First-principles data

[r²SCAN+rVV10] amorphous SiO2 with 4.1 OH per nm², reaction O-H* + O-TiI3* → (O)2TiI2* + HI (later ligand exchange; following O-H* + TiI4 → O-TiI3* + HI; the grafted Ti is bonded to one O and one OH of the surface), 1.45 nm² cell (remark: one patch of a glass that a learned potential made): Bader charge of the reacting H atom at the transition state = 0.56 e, Bader charge of the reacting O atom at the transition state = -1.46 e, Bader charge of the reacting Ti atom at the transition state = 1.98 e, Bader charge of the reacting I atom at the transition state = -0.60 e